Calculated properties

the bond scission step SiH₃Cl* → SiH₂Cl* + H* on the Ni/Si-terminated (111) facet of NiSi at an initial coverage of 6.9 Cl* per nm² (periodic surface cell of 1.16 square nanometres) was studied in harmonic transition-state theory on RPBE//rev-vdW-DF2 (remark: the layer rearranges into a higher form than its reference, and a lower one may exist), where its lg(k_rev/s⁻¹) at 300 °C, site-normalised, unit coverages equals 7.6.
Within binary-encounter-Bethe (BEB) theory on G0W0 levels//ωB97X-D3(BJ), gaseous SnMe4 (name: tetramethyltin) (remark: not checked against measurements) is found to have a total electron-impact ionization cross section at 100 eV of 16.6 Å², a total electron-impact ionization cross section at 200 eV of 12.7 Å², a total electron-impact ionization cross section at 500 eV of 7.23 Å² and a total electron-impact ionization cross section at 1000 eV of 4.32 Å².
Within r²SCAN on HSE06 geometries, a vacancy–Y defect pair (V_{Al}–Y_{Al}) in α-Al₂O₃ (charge 0, spin 1/2, about C1 symmetry, nucleus: O with 4 Al at 1.84 to 2.01 Å, 2.51 Å from the atom with the most spin) (remark: a lower, rearranged state exists) is found to have an e²qQ/h for ¹⁷O of 0.83 MHz and a N↑ − N↓ in the atom's Voronoi cell of 0.104 electrons.
Within r²SCAN, (0001) cleavage of hexagonal V₂AlC (space group P6₃/mmc, hexagonal) (MAX phase, cleaved between atomic planes 2.15 Å apart, V-terminated on one side and Al-terminated on the other) is found to have a surface broken bond density Db of 41.6 per nm² and a longitudinal stiffness coefficient C_nnnn along the plane normal n of 348 GPa.
Within PBEsol on HSE06 geometries, Nb replacing Si in zinc-blende Si₀.₅Ge₀.₅ (space group F4̄3m, cubic) (an ordered alloy, charge 0, spin 1/2, about D2d symmetry, nucleus: Si with 4 Ge at 2.40 Å, 3.95 Å from the atom with the most spin, mean of 4 alike) (remark: the isotropic part lacks core polarization) is found to have a Fermi-contact hyperfine coupling a for silicon-29 of -1.53 MHz and a ²⁹Si dipolar hyperfine coupling T (A∥ = a_iso + 2T) of 0.45 MHz.
Within r²SCAN, an O atom (bonded to 2 In and 2 Ga; 3.25 Å from the defect) at an O vacancy (charge 0; the missing O was bonded to 1 In and 2 Ga; nearest metals In at 1.7 Å, Ga at 1.8 Å, Ga at 2.8 Å, Ga at 3.1 Å and In at 3.3 Å) in amorphous oxide of In and Ga in the atomic ratio 1:2 (remark: such values missed their lab check; a learned potential made the glass; includes a lasting rearrangement of the glass) is found to have a nuclear quadrupole coupling constant C_Q of ¹⁷O of -2.81 MHz and an asymmetry parameter of the nuclear quadrupole interaction of 0.65.
Within ωB97X-D3(BJ), the product complex (PC) of the gas-phase ligand-exchange reaction ZrCl₄ + Al(N(CH₃)₂)3 ⟶ Zr(N(CH₃)₂)Cl₃ + Al(N(CH₃)₂)2Cl (total electron spin 0) is found to have a distance between the Zr and Cl atoms whose bond is broken in the reaction of 3.97 Å, a Mayer bond order for the zirconium–chlorine bond that undergoes cleavage in the reaction of 0.00, a distance between the Al and N atoms whose bond is broken in the reaction of 1.93 Å, a Mayer bond order for the aluminum–nitrogen bond that undergoes cleavage in the reaction of 0.61, a Zr–N distance (bond formed in the reaction) of 2.25 Å and a Mayer bond order of the Zr–N bond formed in the reaction of 0.60.
A free-standing (111) nanofilm (thickness 0.87 nm) of orthorhombic TiSi₂ (space group Fddd, orthorhombic) (shortest axis a, longest axis c, slab of 14 atomic planes terminated by Si on both sides, cut 0.28 Å above the next Si plane, top face carrying an ordered O layer at 4.4 atoms nm⁻²) was studied in r²SCAN (remark: this method missed its lab check on elements' work functions; partly reconstructed from the ideal cut), where its electron work function W, mean of the top and bottom sides equals 5.09 eV.
An Y–P defect pair (Y_{Zr}–P_{Si}) in tetragonal ZrSiO₄ (space group I4₁/amd, tetragonal) (most favourable atomic arrangement for each defect charge) was studied in HSE06 (remark: not checked against measurements), where its E(0/+1) - E_VBM equals 0.05 eV, its dε(+1/0)/dP, referenced to the VBM equals -8 meV/GPa and its shift per unit pressure of the (+1/0) trap depth measured from the conduction band edge, EC − ET equals 35 meV/GPa.
gaseous CHBr2 (name: dibromomethyl radical) was studied in binary-encounter-Bethe (BEB) theory on G0W0 levels//ωB97X-D3(BJ) (remark: not checked against measurements), where its Maxwellian-averaged ionization rate coefficient at an electron temperature of 2 eV equals 3.9e-16 m³/s, its Maxwellian-averaged ionization rate coefficient at an electron temperature of 3 eV equals 3e-15 m³/s, its Maxwellian-averaged ionization rate coefficient at an electron temperature of 5 eV equals 1.8e-14 m³/s and its Maxwellian-averaged ionization rate coefficient at an electron temperature of 10 eV equals 8.6e-14 m³/s.
An O atom (bonded to 1 Si at 1.65 Å and 2 Ga at 1.96 to 2.11 Å; 0.1 Å into the amorphous SiO2 from the interface) in a stack of amorphous-SiO₂/β-Ga₂O₃(001) stack was studied in HSE06 ΔSCF (remark: atoms' shifts narrowly missed their lab check; one small model of the interface; includes this model's interface dipole), where its O 1s binding energy shift with respect to the average peak position within the β-Ga₂O₃ equals 0.76 eV.
Within r²SCAN, an O atom (bonded to 3 Ga at 1.83 to 1.91 Å) in Ga₂O₃ in the amorphous state (pristine structure from quench run 8) (remark: such values missed their lab check; a learned potential made the glass) is found to have a nuclear quadrupole coupling constant C_Q of ¹⁷O of 5.73 MHz and an asymmetry parameter of the nuclear quadrupole interaction of 0.12.
Within optB88-vdW//rev-vdW-DF2, Hf(N(CH3)2)2(NH2)Cp adsorbed on Hf/N-terminated HfN(100) (remark: the same calculation in rev-vdW-DF2 missed its lab check) is found to have a formation energy taking Hf(s), CH₄(g), NH₃(g) and H₂(g) as the reference states of 3.23 eV.
Within DD-PBE0 on HSE06 geometries, a H–N defect pair (Hᵢ–N_{As}) in GaAs (charge 0, spin 1/2, about C3v symmetry, nucleus: As with 4 Ga at 2.45 Å, 6.08 Å from the atom with the most spin, mean of 3 alike) (remark: the isotropic part lacks core polarization) is found to have a Fermi contact hyperfine constant of ⁷⁵As of 58.3 MHz and a ⁷⁵As anisotropic HFCC (A∥ − A_iso)/2 of 6.27 MHz.
Within r²SCAN with HSE06 band edges, Cr in an interstitial position in fluorite CaF₂ (remark: a lower state may be missing; less sure for a partly filled d or f shell; a charge may not be stable; an unsure finite-size correction; the host's gap may be too narrow) is found to have an E(-4/-3) - E_VBM of 9.34 eV and an E_CBM - E(-4/-3) of 0.10 eV.
The reaction O-H* + O-Ta(NMe2)4* → (O)2Ta(NMe2)3* + HNMe2 (later ligand exchange; following O-H* + Ta(NMe2)5 → O-Ta(NMe2)4* + HNMe2; the grafted Ta is bonded to one O of the surface) on hydroxylated α-cristobalite SiO₂(101) (single silanols, 4.9 OH/nm²) (computational cell spanning 1.63 nm^2) was studied in rev-vdW-DF2//r²SCAN+rVV10 (remark: not checked against measurements), where its ΔE_rxn (to separated products) equals -0.22 eV, its ΔE (reaction, separated products, best site found) equals -0.29 eV, its reaction energy excluding product desorption equals -0.71 eV and its volatile by-product desorption energy equals 0.49 eV.
Within r²SCAN, an O atom (bonded to 3 Ga; 3.16 Å from the defect) at an O vacancy holding one H (charge -1; as H on metal; the missing O was bonded to 3 Ga; nearest metals Ga at 1.8 Å, Ga at 1.8 Å, Ga at 2.6 Å, Ga at 3.4 Å and Ga at 3.5 Å) in amorphous oxide of In and Ga in the atomic ratio 1:5 (remark: not checked against measurements; a learned potential made the glass; metals trap two of the electrons, and in HSE06 such forms are almost never as stable as charge +1; includes a lasting rearrangement of the glass; without the cell's charged background, about 0.2 eV higher per unit of positive charge; with the core hole its sign may differ) is found to have a ΔEB(O 1s, initial state) with respect to the pristine-film O average of 0.67 eV and an initial-state contribution to the O 1s binding energy shift, referenced to the same atom with no defect present of 0.56 eV.
The band of the O-H stretch of OH bonded to Hf and Mo (one mode per cell) at the reacting site after the step O-H* + MoO2Cl2 → O-MoO2Cl* + HCl on HfO₂ (amorphous, surface OH: 6.7 nm⁻²) (slab model with a cell area of 1.2 nm²) was studied in rev-vdW-DF2 (remark: one small patch, and a learned potential made the glass; the product may have lower forms), where its avg. bond length (stretching bonds) equals 0.979 Å.
A top Sn atom (originally bonded to 6 F) carrying 1 PEt3 on (001) SnF₄ surface (in-plane supercell area: 1.65 nm2) was studied in r²SCAN+rVV10 (remark: a state may be metastable), where its Bader atomic charge of Sn equals 2.44 e, its total Bader charge on the ligands equals 0.73 e, its outward atomic displacement of Sn equals 0.24 Å, its length of the shortest bond between Sn and a surface atom equals 2.12 Å and its residual coordination number of the Sn atom to the surface equals 5.
An ordered alloy formed by replacing 1 out of every 16 Cu atoms with Au in Cu (space group Fm3̄m, cubic) (neutral Cu₁₅Au cell of space group Im-3m, uniaxial tension along [110], other stress components relaxed) was studied in PBEsol, where its true stress σ at a tensile strain of 10% equals 4.41 GPa.
Within r²SCAN+rVV10, Al at the coincidence interface of Cu(111) with two sheets of 2H-MoS2 (one solute atom per 1.04 nm², matched at 19:12 surface cells, rotated by 6.6°, MoS2 strained by -0.2% and -0.2%) (remark: the same calculation in r2SCAN missed its lab check; an idealized interface, with no sites tried inside the MoS2; includes a transfer of charge that parted faces wouldn't have) is found to have a ΔW_sep per solute atom (Rice-Wang), solute on the MoS₂ fracture surface, negative for embrittlement of 2.77 eV and a change in work of separation per unit area, solute on the MoS₂ fracture surface of 0.43 J m⁻².
Within rev-vdW-DF2, the reaction Cu(P(CH3)3)(acac)* → Cu(CH3C(O)CHC(CH2)O)(P(CH3)3)* + H* on Al-terminated θ-CuAl2(001) precovered with 5.5 C2H5 per nm² (1.83 nm² cell, acac: acetylacetonate) (remark: this method missed its lab check on clean surfaces' barriers; the surface itself rearranges; the layer rearranges into a higher form than its reference, and a lower one may exist) is found to have an ETS − E(gas-phase reactant) of 0.77 eV.
Within harmonic transition-state theory on optB88-vdW//rev-vdW-DF2, the reaction ZrCp2Cl* + Al(CH3)3Cl* → Zr(CH3)Cp2Cl* + Al(CH3)2Cl* on Al-terminated D023-ZrAl3(110) (remark: the same calculation in rev-vdW-DF2 missed its lab check on barriers; only an estimate, as no saddle converged) is found to have a lg(k_rev/s⁻¹) at 300 °C, site-normalised, unit coverages of 3.6.
the first intermediate (IM1) of the aqueous Ti(OH)₃-OTi(OH)₃ + H₃PO₄ reaction (Ti–O cleavage, TiO₂ cluster model) (1 further explicit water, etchant at 1 mol/L, a path on which the metal first binds the new group; at this point: with the bond whole and a new group other than water on the metal) was studied in B3LYP-D4/C-PCM, where its Ti(central)–O(leaving) bond length equals 1.877 Å.